First-principles data

## InAgF4 [C2/c, no. 15]
r²SCAN results
nearest neighbours (In–F): 2.02 Å
nearest neighbours (Ag–F): 2.43 Å

## TlNa6Cl8 [Fm-3m, no. 225]
r2SCAN+rVV10 results
nearest neighbours (Na–Cl): 2.80 Å
nearest neighbours (Tl–Cl): 2.82 Å

## AuPd6Ni [P4/mmm, no. 123]
r²SCAN results
nearest neighbours (Ni–Pd): 2.68 Å
nearest neighbours (Pd–Pd): 2.68 Å
nearest neighbours (Pd–Au): 2.77 Å

## PuNaAsO [P4/nmm, no. 129]
r²SCAN results
nearest neighbours (Pu–O): 2.32 Å
nearest neighbours (Na–Na): 2.79 Å
nearest neighbours (Na–As): 2.90 Å

## PtPdCa [Imma, no. 74]
r²SCAN results
nearest neighbours (Pt–Pt): 2.70 Å
nearest neighbours (Pd–Pd): 2.71 Å
nearest neighbours (Ca–Pt): 3.17 Å

## TcCsF5 [Pmc2_1, no. 26]
r²SCAN results
nearest neighbours (Tc–F): 1.88 Å
nearest neighbours (Cs–F): 2.99 Å

## TbOs2Si2 [I4/mmm]
r²SCAN results
nearest neighbours (Os–Si): 2.38 Å
nearest neighbours (Tb–Os): 3.18 Å

## WEuRa2O6 [Fm-3m, no. 225]
r²SCAN results
nearest neighbours (W–O): 1.94 Å
nearest neighbours (Eu–O): 2.37 Å
nearest neighbours (Ra–O): 3.06 Å